First-principles data

When CrRu₂Sn [R-3m] is calculated with optB88-vdW (remark: doubtful: the average over energy may be far from the value at the Fermi level itself, and can even change the other way), the mean density of states in a window of roughly ±0.4 eV centred on EF is 0.471 states/eV per atom.
When Al₂AsGa₄PSb₄ [P1] is calculated with HSE, the E_f is -0.3 eV/atom.